Computed values

Si2N2O [Cmc21], vacancy of O, net spin 0 μB at charge +2 and 1 μB at charge +1 by DD-r2SCAN (remark: one charge is never the lowest (negative U)) -> mass-weighted displacement ΔQ between the charge states (+2/+1) 4.18 amu^½ Å, largest displacement of an atom between the charge states (+2/+1) 0.50 Å